rVV10 gives VSe2 in P6_3/mmc (at the lattice parameters of VS2) (remark: without LO-TO splitting) an ω_max(Γ) of 361 cm^-1.